DFT results

[PBEsol + Boltzmann transport with a constant mean free path] hexagonal Hg3Ca (P63/mmc), r2SCAN structure (remark: the same calculation in r2SCAN missed its lab check): Hall carrier density at 295 K from the absolute value of the average Hall coefficient = 3.88 ×10²² cm⁻³, Hall mobility at 295 K normalized to a 1 nm mean free path = 1.28 cm²/Vs
[r²SCAN] β-Si3N4, Ag_i, charge -1: Si Bader charge (one atom, 2.5 Å from the defect center) = 2.89 e, N Bader charge (one atom, 2.5 Å from the defect center) = -2.29 e, N Bader charge (one atom, 2.6 Å from the defect center) = -2.30 e, Si Bader charge (one atom, 2.6 Å from the defect center) = 3.04 e, Si Bader charge (one atom, 2.7 Å from the defect center) = 3.05 e, N Bader charge (one atom, 2.7 Å from the defect center) = -2.29 e
[transition-state theory on rev-vdW-DF2//r2SCAN+rVV10] bare Ru(0001), reaction Ti(NMe2)4 → C8H23N4Ti* + H* (by C-H scission; Ti(NMe2)4 = tetrakis(dimethylamido)titanium) at a full inhibitor layer of acetic acid (bound by AcOH → C2H3O2* + ½ H2; 7.6 per nm²), less one molecule per cell,, 1.57 nm² cell, gas at 10 Pa (remark: not checked against measurements; a product has no bond to the surface, and might desorb; assumes that the H is carried off; with estimated vibrations): log10 of the net rate per site in s⁻¹ at 150 °C, for this reaction in the absence of competing ones = -17.0, log10 of the net rate per site in s⁻¹ at 250 °C, for this reaction in the absence of competing ones = -15.1, log10 of the net rate per site in s⁻¹ at 350 °C, for this reaction in the absence of competing ones = -13.7
[r²SCAN] amorphous InGaZnO4 (cooled at 3 K/ps), Ga atom (with a share of the trapped electrons; neighbours O at 1.84, 1.87 and 1.89 Å; nearest metal In at 2.82 Å; 1.68 Å from the defect) at an O vacancy (charge 0; the missing O was bonded to 1 In and 2 Ga; nearest metals Ga at 1.7 Å, In at 1.9 Å, Ga at 2.4 Å, In at 3.3 Å and Ga at 3.4 Å) (remark: such values missed their lab check; a learned potential made the glass; the sign means little, as η is near 1): ⁷¹Ga C_Q = 10.9 MHz, asymmetry parameter of the nuclear quadrupole interaction = 0.90
[optB88-vdW//rev-vdW-DF2] the reaction Al(acac)Cl* → AlCl* + acac* on Al/Sc-terminated Al3Sc(111), acac: acetylacetonate (remark: this method puts whole depositions too far uphill): ΔE of reaction with adsorbates at infinite separation = 0.14 eV
[rev-vdW-DF2//r2SCAN+rVV10] amorphous SiO2 with 4.1 OH per nm², trimethylaluminium adsorbed on a full inhibitor layer of acetic acid (bound by AcOH + OH* → C2H3O2* + H2O; 3.4 per nm²), less one molecule per cell,, 1.45 nm² cell (remark: not checked against measurements; one patch of a glass that a learned potential made; the slab has a lower form): energy of molecular adsorption, with negative values meaning bound = -0.96 eV
[r2SCAN+rVV10] tetragonal PbTiO3(001) film (space group P4mm) between two short-circuited RuO2-terminated SrRuO3(001) electrodes, 17 cation planes thick, ending in PbO, cubic perovskite SrRuO3 strained to fit the film, abrupt single-domain model, with Ba in place of all the outermost cations at its top interface, polarized toward the top interface, at the interface that the polarization points away from (remark: not checked against measurements): interfacial O–Ru contact density (O in the film, Ru in the electrode) = 6.6 per nm², minimum d(O–Ru) across the interface (film O, electrode Ru) = 1.96 Å, mean separation of film O and electrode Ru atoms in contact across the interface = 1.96 Å, interfacial Pb–Ru contact density (Pb in the film, Ru in the electrode) = 26.6 per nm², minimum d(Pb–Ru) across the interface (film Pb, electrode Ru) = 3.50 Å, mean separation of film Pb and electrode Ru atoms in contact across the interface = 3.50 Å
[rev-vdW-DF2] clean Mo(110) single-crystal surface, ordered monolayer of the phosphonic acid C4H11O3P (R-PO(OH)2 → RPO3H* + ½ H2, R = butyl), 4.77 molecules per nm², 1 per cell (remark: this kind of calculation missed its lab check; such changes were mostly too negative): work function change upon coating = -2.77 eV
[transition-state theory on HSE06-D3(BJ)//r2SCAN+rVV10] amorphous TiO2 with 4.1 OH/nm², H2O adsorbed on a full inhibitor layer of butylphosphonic acid (bound by BuPO3H2 + OH* → PC4H10O3* + H2O; 3.4 per nm²), 1.46 nm² cell (remark: r2SCAN+rVV10 missed its lab check on layers' densities and losses; one patch of a glass that a learned potential made): Arrhenius E_des for intact molecular desorption at 250 °C = 0.50 eV, log10[k_des,mol (s⁻¹)] at 150 °C = 10.0, log10[k_des,mol (s⁻¹)] at 250 °C = 11.1, log10[k_des,mol (s⁻¹)] at 350 °C = 11.9, log10[k_des,mol (s⁻¹)] at 450 °C = 12.4
[rev-vdW-DF2] 4-layer stack of GaSe in AbbA BccB CaaC AbbA stacking, sites lettered from the bottom, anions in capitals (remark: not checked against measurements): calculated band gap = 1.0 eV
[rev-vdW-DF2] H-transfer step from adsorbed CH3N to the Cu(111) surface, CH3N* → CH2N* + H*: d_TS(C-H), breaking bond = 1.56 Å, ν_imag of the transition state (magnitude, slab frozen) = 1048 cm^-1, q_Bader(ads) at the TS = -0.71 e, ZPE correction to the forward barrier = -0.17 eV
[CCSD(T)//ωB97X-D3(BJ)] gas-phase dissociation MoCl3(OMe) → MoCl2(OMe) + Cl (remark: not checked against measurements): BDE(0 K) = 3.34 eV
[HSE] interstitial H in a stack of amorphous Al2O3 between W(110) electrodes, 1.1 Å from the electrode's outer plane at interface 1, 8.8×10¹³ per cm² (remark: one site in one model; not checked against measurements): E^f at E_F of the metal electrode, vs. H2 molecules = -0.83 eV
[B3LYP-D4/C-PCM] the third intermediate in the aqueous cleavage of the Si-N bond of SiF3-N(SiH3)2 (a cluster model of silicon nitride) by HF with acetic acid, 3 further explicit waters, etchant at 1 mol/L, its parts already together, associative path; at this point: adduct: distance between the central Si and the leaving N = 2.017 Å, Si–O distance to the incoming group = 1.846 Å, new bond–leaving group bond angle = 89 °
[optB88-vdW on rev-vdW-DF2 geometries] clean W(110) single-crystal surface, ordered monolayer of the carboxylic acid C13H10O2 (R-COOH → RCOO* + ½ H2, R = biphenyl-4-yl), 4.72 molecules per nm², 2 per cell (remark: not checked against measurements; noisy by about 0.05 eV): work function of the surface without the monolayer = 5.06 eV
[r2SCAN ΔSCF on HSE06 geometries] SiO2/4H-SiC structure with polar interfaces, added C atom (bonded to 1 H at 1.10 Å, 1 O at 1.47 Å and 2 Si at 1.84 to 1.97 Å; 1.0 Å into the amorphous SiO2 from the interface at the Si face (0001) of 4H-SiC) at interstitial C (charge 0; 1.0 Å into the amorphous SiO2 from the interface at the Si face (0001) of 4H-SiC) in a stack (remark: atoms' shifts narrowly missed their lab check; one small model of the interface; a bond of the stack has broken; includes this model's interface dipole): C 1s binding energy minus its average over interior sites of the 4H-SiC without the defect = 1.67 eV
[HSE06 on r2SCAN geometries] amorphous In-Zn oxide (In:Zn = 5:1), H atom (neighbours In at 2.03 Å (which has 5 O), In at 2.12 Å (5 O); nearest O at 2.20 and 2.54 Å) with the most spin in its sphere at interstitial H (charge 0; as H on metal; nearest metals In at 2.0 Å, In at 2.1 Å, Zn at 3.1 Å, In at 3.2 Å and In at 3.5 Å) (remark: a learned potential made the glass; the structure isn't a minimum in HSE06; this form is never the stable one in HSE06): isotropic ¹H HFCC = 916 MHz, principal hyperfine parameter A_ii of ¹H (smallest in magnitude) = 913 MHz, intermediate-magnitude principal value of the ¹H hyperfine tensor = 915 MHz, ¹H HFCC (largest-magnitude principal component) = 918 MHz
[ωB97X-D3(BJ)] gaseous SnCl3(NHtBu)⁺, doublet, cation of: (tert-butylamido)trichlorotin (remark: the ion is at best metastable): Hirshfeld partial charge on tin = 0.66 e, Hirshfeld charge on each Cl atom = -0.07 e, Hirshfeld charge on the tert-butylamido ligand = 0.54 e, integrated spin density on the Sn atom (Hirshfeld partitioning) = 0.03, Hirshfeld spin population on each Cl atom = 0.00, Hirshfeld spin population on the tert-butylamido ligand = 0.96
[HISS] oxygen vacancy with 2 incorporated chlorine atoms near the interface of amorphous Al2O3 on amorphous InGaZnO4, 0.6 Å into the amorphous Al2O3 from interface 1 (remark: one site in one model; a metastable level in HSE06; the glass itself may hold the carrier; the same calculation in HSE06 missed its lab check): (+1/0) charge transition level above the a-InGaZnO4 VBM = 0.99 eV
[HSE] 2H-WSe2, Ge_Se: emission linewidth at 300 K for electron capture by the 0 charge state = 0.31 eV
[rev-vdW-DF2] the reaction SiI3N(CH3)2* → SiI2N(CH3)2* + I* on Si-terminated TiSi(210) (axes b < c < a) (remark: not checked against measurements): ΔE of reaction with adsorbates at infinite separation = -1.78 eV
[transition-state theory on r2SCAN+rVV10] AlN(0001) with θ(NH2) = 0.75 and θ(NH3) = 0.25 per top-layer Al atom, reaction N-H* + Ru(EtCp)(NC4H4) → N-Ru(NC4H4)* + EtCpH (Ru(EtCp)(NC4H4) = (ethylcyclopentadienyl)(pyrrolyl)ruthenium), 1.00 nm² cell, gas at 10 Pa (remark: this method missed its lab check on sticking probabilities; a higher saddle may lie on the way; a lower path may exist; a structure isn't fully relaxed; crowded by its periodic images; the polar slab has an unscreened field; with estimated vibrations): log10 of the net rate per site in s⁻¹ at 150 °C, for this reaction in the absence of competing ones = -21.7, log10 of the net rate per site in s⁻¹ at 250 °C, for this reaction in the absence of competing ones = -17.6, log10 of the net rate per site in s⁻¹ at 350 °C, for this reaction in the absence of competing ones = -14.8, log10 of the net rate per site in s⁻¹ at 450 °C, for this reaction in the absence of competing ones = -12.8
[r2SCAN ΔSCF on r2SCAN+rVV10 geometries] Al2O3 (amorphous, 7.2 surface F per nm²), surface Al atom (bonded to F and 4 O, and to S of the adsorbate; 1.8 Å below the adsorbate-free surface's top heavy atom) beside intact adsorbed H2S, coverage 0.90 per nm² (remark: its lab check passed, but had no case like this; one small patch, and a learned potential made the glass; the surface is metastable, as it has a lower form; its calibration, in a metal, may not carry over; a bond of the surface opens): Al 2p3/2 binding energy (referenced to the vacuum level of the adsorbate-free surface, calibrated to one measured line) = 81.74 eV
[r²SCAN] rutile SnO2 (P42/mnm), V_Sn-F_O complex, in its lowest form at each charge (remark: not checked against measurements): triple acceptor level (2-/3-) above E_v = 1.27 eV, pressure derivative of the (-2/-3) level position above the valence-band maximum = 10 meV/GPa, pressure coefficient of the (-2/-3) transition level relative to the conduction band, as depth below the CBM = 44 meV/GPa